- wurtzite AlN in P63mc, Mn on Al's site, net spin 4 μB at charge 0 and 5 μB at charge -1: HSE (remark: from an extrapolated curve; such barriers missed their lab check, and real ones can be far lower) classical hole trapping barrier from configuration-coordinate potential energy curves, defect charge -1 before capture 0.71 eV
- monoclinic HfO2, defect pair of an oxygen-site vacancy and a substitutional lutetium impurity at the hafnium site, O site in a shell of 3 Hf, mean radius 2.08 Å, charge states +1 and 0 with net moments of 0 μB and 1 μB respectively, the 0 state being metastable: r²SCAN (remark: the host also self-traps holes; such barriers missed their lab check, and real ones can be far lower) classical hole trapping barrier from configuration-coordinate potential energy curves, defect charge 0 before capture 0.94 eV, Marcus barrier height for hole trapping at the defect with charge 0 0.76 eV
- ordered Hf0.5Zr0.5O2 in Pc, No. 7, substitutional gold impurity at the hafnium site, overall spin moment 0 μB when the defect charge is +1, 1 μB when it is 0: HISS (remark: from an extrapolated curve; such barriers missed their lab check, and real ones can be far lower) ΔEb for electron capture, q = +1 (classical, from potential energy curves along the configuration coordinate) 1.80 eV
- bixbyite In2O3 in Ia-3, vacancy of In next to a vacancy of O, on the In site with 6 O neighbours at a mean 2.19 Å, net spin 1 μB at charge +2 and 0 μB at charge +1: HSE (remark: one charge is never the lowest (negative U); a lower electronic state was found; such barriers missed their lab check, and real ones can be far lower) ΔEb for electron capture, q = +2 (classical, from potential energy curves along the configuration coordinate) 0.04 eV, non-radiative electron-capture barrier by Marcus theory, starting from charge state +2 0.03 eV
- InGaZnO4 in P2/m, Sn on Ga's site next to Zn on Ga's site, with its cations ordered, net spin 1 μB at charge +1 and 0 μB at charge 0: DD-r²SCAN (remark: such barriers missed their lab check, and real ones can be far lower) ΔEb for electron capture, q = +1 (classical, from potential energy curves along the configuration coordinate) 0.73 eV
- β-N4Si3, defect pair of interstitial hydrogen and a substitutional magnesium impurity at the silicon site, overall spin moment 1 μB when the defect charge is -2, 0 μB when it is -3: HSE (remark: one charge is never the lowest (negative U); it has rearranged away from the named sites; the pair isn't bound at some charges; one vibration describes it poorly; from an extrapolated curve; such barriers missed their lab check, and real ones can be far lower) classical hole trapping barrier from configuration-coordinate potential energy curves, defect charge -3 before capture 1.37 eV
- periclase (MgO), substitutional mercury impurity at the magnesium site, overall spin moment 1 μB when the defect charge is -1, 0 μB when it is -2: r²SCAN (remark: such barriers missed their lab check, and real ones can be far lower) ΔEb for electron capture, q = -1 (classical, from potential energy curves along the configuration coordinate) 0.04 eV, non-radiative electron-capture barrier by Marcus theory, starting from charge state -1 0.04 eV
- β-Ga2O3 in C2/m, No. 12, defect pair of an oxygen-site vacancy and a substitutional tin impurity at the gallium site, Ga site with 4 O neighbours at a mean 1.84 Å and O site with 3 Ga neighbours at a mean 1.91 Å, magnetic moment 1 μ_B at q = +2 and 0 μ_B at q = +1, metastable configuration at q = +2: r²SCAN (remark: one charge is never the lowest (negative U); the pair isn't bound at some charges; such barriers missed their lab check, and real ones can be far lower) ΔEb for electron capture, q = +2 (classical, from potential energy curves along the configuration coordinate) 0.85 eV, non-radiative electron-capture barrier by Marcus theory, starting from charge state +2 1.00 eV
- A-La2O3, substitutional nickel impurity at the lanthanum site, overall spin moment 3 μB when the defect charge is 0, 2 μB when it is -1: HSE (remark: the carrier changes its orbital on the way; from an extrapolated curve; such barriers missed their lab check, and real ones can be far lower) ΔEb for electron capture, q = 0 (classical, from potential energy curves along the configuration coordinate) 1.07 eV
- wurtzite GaN in P6_3mc, No. 186, defect pair of interstitial fluorine and a substitutional iron impurity at the gallium site, total magnetization (μB): 3 for q = +1, 4 for q = 0, metastable minimum for q = +1: HISS (remark: the same atoms are lower as another defect; the pair isn't bound at some charges; from an extrapolated curve; such barriers missed their lab check, and real ones can be far lower) classical hole trapping barrier from configuration-coordinate potential energy curves, defect charge 0 before capture 0.07 eV, Marcus barrier height for hole trapping at the defect with charge 0 0.07 eV
- α-Al2O3, substitutional copper impurity at the aluminum site, overall spin moment 1 μB when the defect charge is -1, 0 μB when it is -2: HSE (remark: such barriers missed their lab check, and real ones can be far lower) ΔEb for electron capture, q = -1 (classical, from potential energy curves along the configuration coordinate) 0.54 eV, non-radiative electron-capture barrier by Marcus theory, starting from charge state -1 0.34 eV, Marcus barrier height for hole trapping at the defect with charge -2 2.00 eV
- rutile TiO2 in P42/mnm, Pd on Ti's site, net spin 1 μB at charge -1 and 2 μB at charge -2: DD-r²SCAN (remark: depends on the cell's size; from an extrapolated curve; such barriers missed their lab check, and real ones can be far lower) ΔEb for electron capture, q = -1 (classical, from potential energy curves along the configuration coordinate) 0.02 eV
- wurtzite ZnO in P63mc, P on O's site, net spin 0 μB at charge +5 and 1 μB at charge +4, in a metastable form at charge +5: HSE (remark: it has rearranged away from the named sites; the same atoms are lower as another defect; one charge is never the lowest (negative U); an unsure charge correction; such barriers missed their lab check, and real ones can be far lower) classical hole trapping barrier from configuration-coordinate potential energy curves, defect charge +4 before capture 0.00 eV
- rutile GeO2 in P42/mnm, Mn on Ge's site, net spin 3 μB at charge 0 and 4 μB at charge -1: DD-r²SCAN (remark: such barriers missed their lab check, and real ones can be far lower) ΔEb for electron capture, q = 0 (classical, from potential energy curves along the configuration coordinate) 0.17 eV, non-radiative electron-capture barrier by Marcus theory, starting from charge state 0 0.21 eV, classical hole trapping barrier from configuration-coordinate potential energy curves, defect charge -1 before capture 0.70 eV, Marcus barrier height for hole trapping at the defect with charge -1 0.53 eV
- ZrSiO4 in I41/amd, La on Zr's site, net spin 2 μB at charge +1 and 1 μB at charge 0: r²SCAN (remark: less sure for a partly filled level; one charge would lose its carrier to a band; depends on the cell's size; such barriers missed their lab check, and real ones can be far lower) classical hole trapping barrier from configuration-coordinate potential energy curves, defect charge 0 before capture 0.14 eV, Marcus barrier height for hole trapping at the defect with charge 0 0.14 eV
- diamond cubic Si, defect pair of interstitial vanadium and a gold substitutional, overall spin moment 2 μB when the defect charge is 0, 3 μB when it is -1: DD-r²SCAN (remark: from an extrapolated curve; such barriers missed their lab check, and real ones can be far lower) ΔEb for electron capture, q = 0 (classical, from potential energy curves along the configuration coordinate) 0.26 eV